## ScSbSe2Te (R3m), sheet, 1 layer
MACE-MPA-0+D3(BJ) (machine-learned potential) results
enthalpy of formation: -0.84 eV per atom

## bismuth telluride (R-3m, no. 166)
r²SCAN+D3(BJ) results
remark: doubtful: it includes the strain energy of another functional's geometry
enthalpy of formation: -0.26 eV per atom
experimental value: formation enthalpy = -77.4 kJ/mol (298 K)

## PdNi3Ge2Si2 (Pm, no. 6)
DFT-r2SCAN results
remark: doubtful: it includes the strain energy of another functional's geometry
enthalpy of formation: -0.36 eV per atom

## ordered Al1.25In0.75O3 (P1, no. 1)
MACE-MPA-0+D3(BJ) (machine-learned potential) results
enthalpy of formation: -2.63 eV per atom

## Ti2N2O (Cmc21, no. 36)
DFT-r2SCAN results
enthalpy of formation: -2.04 eV per atom

## Ge4SSe2Te (Pm, no. 6)
PBE+D2 results
remark: doubtful: it includes the strain energy of another functional's geometry
enthalpy of formation: -0.21 eV per atom

## Cd2MgC3N6 (C2/m, no. 12)
PET-MAD-S 1.6 (machine-learned potential) results
enthalpy of formation: -0.32 eV per atom

## LaNaTe2 (R-3m, no. 166)
SCAN results
remark: doubtful: it includes the strain energy of another functional's geometry
enthalpy of formation: -1.59 eV per atom

## MoW2Si6 (C222, no. 21)
MS2 results
remark: doubtful: it includes the strain energy of another functional's geometry
enthalpy of formation: -0.20 eV per atom

## PbSnS2 (R-3m)
DFT-PBEsol results
remark: doubtful: it includes the strain energy of another functional's geometry
enthalpy of formation: -0.49 eV per atom

## GaScY2N4 (R3m, no. 160)
r²SCAN+rVV10 results
enthalpy of formation: -1.56 eV per atom

## spinel cadmium chromium sulfide (Fd-3m, no. 227)
PET-OMat-S (machine-learned potential) results
enthalpy of formation: -0.71 eV per atom

## NiFe3Sb7As (Pm, no. 6)
DFT-PBE results
enthalpy of formation: -0.08 eV per atom

## Mo2TaTi (Imm2, no. 44)
DFT-PBEsol results
enthalpy of formation: -0.16 eV per atom

## MoCrSi2 (P21)
DFT (LDA) results
remark: doubtful: it includes the strain energy of another functional's geometry
enthalpy of formation: -0.29 eV per atom

## Ni2YGe2 (I4/mmm, no. 139)
DFT-PBE results
enthalpy of formation: -0.70 eV per atom

## Ga6Al2Te3Se3S2 (Pm, no. 6)
DFT-r2SCAN results
remark: doubtful: it includes the strain energy of another functional's geometry
enthalpy of formation: -0.62 eV per atom

## Ge2SiN4 (I-42d, no. 122)
DFT-PBEsol results
remark: doubtful: it includes the strain energy of another functional's geometry
enthalpy of formation: -0.55 eV per atom

## InTi (Imma, no. 74)
SevenNet-0 (machine-learned potential) results
enthalpy of formation: -0.10 eV per atom

## Li8Se3SO16 (P1, no. 1)
DFT-PBE results
remark: doubtful: it includes the strain energy of another functional's geometry
enthalpy of formation: -1.31 eV per atom

## WSSe (R3m, no. 160), 2D slab, 1-layer slab
r²SCAN+rVV10 results
remark: doubtful: it includes the strain energy of another functional's geometry
enthalpy of formation: -0.71 eV per atom

## Bi4AsTe4Cl (C2/m, no. 12), 2D slab, 1-layer slab
PBE+D3(BJ) results
enthalpy of formation: -0.16 eV per atom

## Co2AlSi2 (P-3m1)
DFT-PBE results
enthalpy of formation: -0.52 eV per atom

## PtMoW2Te8 (Pm, no. 6)
PBE+D3(BJ) results
enthalpy of formation: -0.12 eV per atom

## CrNbLa2Ge6 (P-3m1, no. 164)
DFT-PBEsol results
enthalpy of formation: -0.58 eV per atom

## SnTiS2Se2 (C2/m, no. 12), 2D slab, 1-layer slab
PET-OMat-S (machine-learned potential) results
remark: doubtful: it includes the strain energy of another functional's geometry
enthalpy of formation: -0.72 eV per atom

## Li2Zn2PAs (R3m)
PET-OMat-S (machine-learned potential) results
enthalpy of formation: -0.54 eV per atom

## TiMgB4 (Immm, no. 71)
DFT (LDA) results
remark: doubtful: it includes the strain energy of another functional's geometry
enthalpy of formation: -0.56 eV per atom

## α-CsCl (Pm-3m)
PET-OMat-S (machine-learned potential) results
enthalpy of formation: -2.08 eV per atom
experimental value: formation enthalpy = -443 kJ/mol, or -2.3 eV/atom (298 K)

## WMo3N4 (P-6m2)
MACE-MPA-0 (machine-learned potential) results
enthalpy of formation: -0.37 eV per atom

## dipotassium disulfide (P-62m, no. 189)
DFT-PBE results
enthalpy of formation: -0.94 eV per atom
experimental value: formation enthalpy = -432.2 kJ/mol for K2S2 (298 K)

## Zr3GeO8 (I-42m)
DFT-PBEsol results
enthalpy of formation: -3.13 eV per atom